Computed values

ordered Ge0.25Si0.75 (Pmm2, orthorhombic), Ga substituting for Si (site 6 of 6), doped with 11.1% gallium / PBEsol (remark: doubtful) / doped-site bond distance d_avg, averaged over the 4 nearest neighbours 2.414 Å / ΔV_atom/V_atom 1.256 %
SiO2 (P6322, hexagonal), Ag substituting for Si, substitution level 1/12 / PBEsol (remark: doubtful: the cell's symmetry or starting geometry may have kept it from a lower structure) / doped-site bond distance d_avg, averaged over the 4 nearest neighbours 2.007 Å
cristobalite-type BPO4, Hg substituting for B, substitution level 1/8 / r²SCAN / doped-site bond distance d_avg, averaged over the 4 nearest neighbours 2.109 Å / ΔV_atom/V_atom 5.094 %
Cd2SbTaAs4 (Pmm2), Se substituting for As (next to 2 Cd and 2 Sb), 1 in 16 / PBEsol (remark: doubtful: the cells may differ in a second way, such as a distortion that only some of them made, so their differences needn't come from the stated change) / doped-site bond distance d_avg, averaged over the 4 nearest neighbours 2.855 Å
zinc-blende CdS (F-43m, cubic), Ga substituting for Cd, substitution level 1/16 / PBEsol (remark: doubtful) / doped-site bond distance d_avg, averaged over the 4 nearest neighbours 2.332 Å
ordered Sn0.5Si0.5O2 (I-4, tetragonal), Ag substituting for Si, substitution level 1/5 / PBEsol / doped-site bond distance d_avg, averaged over the 4 nearest neighbours 1.945 Å / ΔV_atom/V_atom -2.634 %
Cu2Cd3Sn3O8 (C2, monoclinic), Ag substituting for Sn (site 2 of 2), substitution level 1/6 / r²SCAN / doped-site bond distance d_avg, averaged over the 4 nearest neighbours 2.825 Å / ΔV_atom/V_atom 1.441 %
Si2CGe (P3m1, trigonal), Ga substituting for Si (next to 1 Ge and 3 Si), doped with 25% gallium / PBE (remark: doubtful) / doped-site bond distance d_avg, averaged over the 4 nearest neighbours 2.404 Å / ΔV_atom/V_atom -0.015 %
Si8C7Ge (Pm, monoclinic), N substituting for C (site 1 of 7), doped with 7.14% nitrogen / PBEsol / doped-site bond distance d_avg, averaged over the 4 nearest neighbours 1.922 Å
Cu3AgI4 (P-43m, cubic), Te substituting for I, doped with 12.5% tellurium / PBEsol (remark: doubtful) / doped-site bond distance d_avg, averaged over the 4 nearest neighbours 2.533 Å / ΔV_atom/V_atom -0.524 %
ordered Ge0.2Si0.8C (I-4, tetragonal), Sb substituting for Ge, substitution level 1/4 / PBEsol (remark: doubtful) / doped-site bond distance d_avg, averaged over the 4 nearest neighbours 2.084 Å
BeTeO4 (I-4, tetragonal), Au substituting for Be, substitution level 1/5 / r²SCAN / doped-site bond distance d_avg, averaged over the 4 nearest neighbours 2.113 Å / ΔV_atom/V_atom 7.776 %
SiS2-type BeBr2, B substituting for Be, doped with 25% boron / PBE+D3(BJ) (remark: doubtful: the cells may differ in a second way, such as a distortion that only some of them made, so their differences needn't come from the stated change) / doped-site bond distance d_avg, averaged over the 4 nearest neighbours 2.243 Å
Cu3VSe4 (P-43m, cubic), Pb substituting for Cu, substitution level 1/12 / PBEsol / doped-site bond distance d_avg, averaged over the 4 nearest neighbours 2.799 Å / ΔV_atom/V_atom 7.659 %
In2Ga6Te3Se5 (P3m1, trigonal), Sn substituting for Ga (site 1 of 6), doped with 16.7% tin / PBE+D3(BJ) / doped-site bond distance d_avg, averaged over the 4 nearest neighbours 2.934 Å / ΔV_atom/V_atom -0.374 %
ordered Si1.5Ge0.5C (I-4m2, tetragonal), N substituting for C, doped with 25% nitrogen / PBEsol / doped-site bond distance d_avg, averaged over the 4 nearest neighbours 1.871 Å / ΔV_atom/V_atom 7.157 %
GeSi7C8 (P3m1), Ga substituting for Si (site 6 of 7), 14.3% Ga / PBE (remark: doubtful) / doped-site bond distance d_avg, averaged over the 4 nearest neighbours 2.035 Å / ΔV_atom/V_atom 2.835 %
GaBAs2 (R3m), Al substituting for Ga, 1 in 7 / PBEsol (remark: doubtful) / doped-site bond distance d_avg, averaged over the 4 nearest neighbours 2.374 Å
ZrTi2H3 (Pm, monoclinic), Sn substituting for Ti (site 2 of 2), substitution level 1/8 / PBE / doped-site bond distance d_avg, averaged over the 4 nearest neighbours 2.990 Å / ΔV_atom/V_atom -1.852 %
InAlBN3 (Cm, monoclinic), Si substituting for N (site 1 of 6), doped with 5.56% silicon / PBEsol / doped-site bond distance d_avg, averaged over the 4 nearest neighbours 2.496 Å / ΔV_atom/V_atom 7.920 %
NbO (Pm-3m, cubic), Se substituting for O, substitution level 1/12 / PBEsol / doped-site bond distance d_avg, averaged over the 4 nearest neighbours 2.412 Å / ΔV_atom/V_atom 5.046 %
NbC (F-43m, cubic), Ga substituting for Nb, substitution level 1/16 / PBE (remark: doubtful) / doped-site bond distance d_avg, averaged over the 4 nearest neighbours 2.083 Å
In2GaAlAs4 (Pmm2, orthorhombic), Cd substituting for Ga, substitution level 1/4 / LDA (remark: doubtful) / doped-site bond distance d_avg, averaged over the 4 nearest neighbours 2.571 Å
Y2O3 (R-3c), As substituting for O, 1 in 18 / LDA / doped-site bond distance d_avg, averaged over the 4 nearest neighbours 2.937 Å / ΔV_atom/V_atom 6.399 %
SrCaCu2O4 (I4/mmm), Au substituting for Cu, 25% Au / PBE (remark: doubtful) / doped-site bond distance d_avg, averaged over the 4 nearest neighbours 2.058 Å
SiCO4 (P1, triclinic), Ge substituting for C (site 1 of 2), substitution level 1/4 / PBEsol / doped-site bond distance d_avg, averaged over the 4 nearest neighbours 1.753 Å / ΔV_atom/V_atom 5.675 %
4H-SiC (P63mc, hexagonal), Ga substituting for Si (site 2 of 2), substitution level 1/16 / r²SCAN (remark: doubtful) / doped-site bond distance d_avg, averaged over the 4 nearest neighbours 1.993 Å
CaRh2O4 (Fd-3m, cubic), F substituting for O, doped with 6.25% fluorine / PBE / doped-site bond distance d_avg, averaged over the 4 nearest neighbours 2.421 Å / ΔV_atom/V_atom -0.142 %
ordered Sn0.2Si0.8C (P3m1, trigonal), Ga substituting for Si (site 3 of 4), doped with 25% gallium / r²SCAN (remark: doubtful) / doped-site bond distance d_avg, averaged over the 4 nearest neighbours 2.026 Å / ΔV_atom/V_atom 3.639 %
AgCrSe2 (R3m, rhombohedral), Rb substituting for Ag, substitution level 1/7 / r²SCAN / doped-site bond distance d_avg, averaged over the 4 nearest neighbours 3.042 Å / ΔV_atom/V_atom 4.111 %
Sr5Si2Se (P4/mmm), La substituting for Sr (4-fold site), 10% La / PBEsol / doped-site bond distance d_avg, averaged over the 4 nearest neighbours 3.119 Å / ΔV_atom/V_atom 1.137 %
SnSi5C6 (P3m1), Ga substituting for Si (site 3 of 5), 20% Ga / PBE (remark: doubtful) / doped-site bond distance d_avg, averaged over the 4 nearest neighbours 2.056 Å / ΔV_atom/V_atom 3.665 %